## tetragonal HfV3N4 [I4/mmm]
r²SCAN results
formation energy: -1.27 eV/atom

## orthorhombic VW2CN2 [Amm2], with the lattice vectors of NbW2CN2
PBEsol+DMFT results
largest lasting magnetic moment of any d shell in the paramagnetic regime: 0.130 μ_B
largest instantaneous d-shell magnetic moment: 1.732 μ_B
quasiparticle mass enhancement 1/Z: 1.084

## orthorhombic BaSr3SbBr5 [Imm2]
HSE results
theoretical direct gap Eg,dir: 2.108 eV

## tetragonal MgSc2Cd [P4/mmm], with the lattice vectors of MgSc2In
r²SCAN results
resistivity–mean free path product in the basal plane: 13.44 10⁻¹⁶ Ω m²
ρλ product along [001]: 12.23 10⁻¹⁶ Ω m²